Computed values

DD-RSH-CAM gives a substitutional Ag impurity at the Hf site in ordered Hf0.5Zr0.5O2 (P21, no. 4) (chemically ordered alloy) a nearest-neighbor Ag-O distance (charge state -2) of 2.08 Å, an off-center displacement of Ag (charge state -2) of 0.17 Å, a nearest-neighbor Ag-O distance (charge state -3) of 2.20 Å and an off-center displacement of Ag (charge state -3) of 0.10 Å.
hybrid DFT (HSE06) predicts that interstitial Ag in WO3 (P21/c) (remark: this charge state isn't settled) has a nearest-neighbor Ag-O distance (charge state +3) of 1.98 Å, a nearest-neighbor Ag-O distance (charge state +2) of 2.12 Å and a nearest-neighbor Ag-O distance (charge state +1) of 2.35 Å.
DFT (r2SCAN) gives a substitutional Ag impurity at the Zr site in orthorhombic perovskite lead zirconium oxide (Pbam, no. 55) (remark: this charge state isn't settled) a nearest-neighbor Ag-O distance (charge state -1) of 2.04 Å and an off-center displacement of Ag (charge state -1) of 0.06 Å.